DFT results

Calculations on an isolated Nb adatom at the B-type step (triangular microfacet) on Al(111) with RPBE (remark: the same calculation in r2SCAN+rVV10 missed its lab check on barriers; a lower site may have been missed; the adatom is metastable, as it's lower once it enters or rearranges the surface; it may sink or react before it hops) yield a hopping barrier on the upper terrace of 0.117 eV.

With r²SCAN+rVV10, we obtain for a single Ru adatom at an A step (with a square microfacet) of Au(111) (remark: this method missed its lab check on barriers; the adatom is metastable, as it's lower once it enters or rearranges the surface) a hopping barrier on the upper terrace of 0.176 eV, a hopping barrier along the step's foot of 0.643 eV, a barrier for descending the step by a hop, from its upper edge of 0.586 eV, a Ehrlich-Schwoebel barrier by a hop (descent saddle less terrace saddle) of 0.365 eV, a barrier for descending the step by exchange, from its upper edge of 0.011 eV and a Ehrlich-Schwoebel barrier by exchange (descent saddle less terrace saddle) of -0.210 eV.

With RPBE, we obtain for an isolated Mo adatom at the B-type step (triangular microfacet) on Mg(0001) (remark: the same calculation in r2SCAN+rVV10 missed its lab check on barriers; the adatom is metastable, as it's lower once it enters or rearranges the surface; functionals disagree on its spin) a hopping barrier on the upper terrace of 0.030 eV, a hopping barrier along the step's foot of 0.184 eV, a barrier for descending the step by a hop, from its upper edge of 0.430 eV, a Ehrlich-Schwoebel barrier by a hop (descent saddle less terrace saddle) of 0.277 eV, a barrier for descending the step by exchange, from its upper edge of 0.010 eV and a Ehrlich-Schwoebel barrier by exchange (descent saddle less terrace saddle) of -0.143 eV.

With r²SCAN+rVV10, we obtain for a single Bi adatom at an A step (with a square microfacet) of Pt(111) (remark: this method missed its lab check on barriers; the slab's magnetism may be an artefact) a hopping barrier on the upper terrace of 0.244 eV, a hopping barrier along the step's foot of 0.528 eV, a barrier for descending the step by a hop, from its upper edge of 0.564 eV, a Ehrlich-Schwoebel barrier by a hop (descent saddle less terrace saddle) of 0.239 eV, a barrier for descending the step by exchange, from its upper edge of 0.610 eV and a Ehrlich-Schwoebel barrier by exchange (descent saddle less terrace saddle) of 0.285 eV.